wurtzite AlN [P63mc], B migration by the vacancy mechanism, path: the lowest for long-range travel within one plane, on Al's site, paired with a vacancy of Al, charge -3; PBEsol (remark: not checked against measurements); Em: 1.82 eV